Fe5Al6 [Immm] by MEAM (force field) → arithmetic mean of the Voigt and Reuss shear moduli 51.18 GPa, Hill Young's modulus EH 132.1 GPa, ν_VRH 0.290, aggregate compressional wave velocity VP 5.905 km/s, transverse sound velocity vt of the polycrystalline aggregate 3.210 km/s, θD from elastic constants 448.8 K